Calculated properties

PBE run on alpha-titanium, +1.5% [1-100] uniaxial strain, lateral dimensions fixed finished: lowest ω_opt(Γ) (< 0 if imaginary) = 133.4 cm^-1
PET-OMat-S (machine-learned potential) run on RuZnP2 [R3m] finished: lowest ω_opt(Γ) (< 0 if imaginary) = 52.19 cm^-1